N-vacancy defect near the interface between SiO2 and GaN(1-100), 6.2 Å into the GaN from interface 1, at a site bonded to 4 Ga by HSE06 (remark: one site in one model; this method missed its lab check) => effective correlation energy U (charge +2) -0.06 eV, effective correlation energy U (charge +1) 2.53 eV, effective correlation energy U (charge 0) 0.15 eV
rhombohedral ZnInGaO4 (R3m, rhombohedral), Na_In, ordered model, neutral, 1e20 defects/cm³, averaged over directions by PBEsol (partly with r2SCAN force constants) + T-matrix and Boltzmann transport (remark: the same calculation in r2SCAN missed its lab check; the real, disordered material conducts heat much less well) => lattice thermal conductivity at 200 K 22.4 W/(m K), lattice thermal conductivity at 400 K 11.5 W/(m K), lattice thermal conductivity at 600 K 7.98 W/(m K)
gas-phase dissociative ionization e⁻ + W(CO)5(thf) → W(CO)4(thf) + CO⁺ + 2 e⁻, thf: tetrahydrofuran by B2GP-PLYP-D3(BJ)//ωB97X-D3(BJ) (remark: not checked against measurements) => thermochemical threshold energy at 0 K 15.73 eV
W (Im-3m, cubic), periodically ordered alloy containing 1 Y_W per 16 W lattice sites, neutral W15Y cell of symmetry Pm-3m, in tension along [100], other stresses relaxed by PBEsol => true tensile stress (at 15% tensile strain) 26.5 GPa, true tensile stress (at 17.5% tensile strain) 25.7 GPa